Simulation summary

crystal; space group; case; theory; remark; result
AlSb; F-43m; H on Sb's site, neutral, H relaxed off the site, like an interstitial beside a vacancy; PBEsol (partly with r2SCAN force constants) + T-matrix and Boltzmann transport; "the same calculation in r2SCAN missed its lab check; rough, as it's largely extrapolated to long waves; rough, as an atom is too loosely held to be harmonic"; lattice thermal conductivity at 300 K (1e21 defects/cm³) 1.76 W/(m K)
ZrB2 (zirconium diboride); P6/mmm, hexagonal; vacancy-mediated Cr diffusion, on Zr's site, paired with a vacancy of Zr; optB86b-vdW on r2SCAN geometries; -; magnetic moment of Cr (in the lowest state) 1.40 μB
surface obtained from clean α-MoO3(010) by exchanging 1.5 O/nm² for 2 Cl apiece; -; reaction O(surface) + 2 HCl(g) → 2 Cl(surface) + H2O(g), 1.29 nm² cell; RPBE//r2SCAN+rVV10; "not checked against measurements; a rebuilt layer, which a real surface needn't reach; the slab may be too thin"; "mean reaction energy (from zero up to this coverage) 0.87 eV; mean reaction energy (from 0.8 per nm² up to this coverage) 0.67 eV"
gaseous ZnEt(NHtBu); -; name: (tert-butylamido)(ethyl)zinc; G0W0@ωB97X-D3(BJ)//ωB97X-D3(BJ); not checked against measurements; "binding energy of occupied level 8 (counted from the highest, with levels of like energy grouped) 12.9 eV; binding energy of occupied level 9 (counted from the highest, with levels of like energy grouped) 13.0 eV; binding energy of occupied level 10 (counted from the highest, with levels of like energy grouped) 13.7 eV; binding energy of occupied level 11 (counted from the highest, with levels of like energy grouped) 14.0 eV; binding energy of occupied level 12 (counted from the highest, with levels of like energy grouped) 14.3 eV; binding energy of occupied level 13 (counted from the highest, with levels of like energy grouped) 14.8 eV"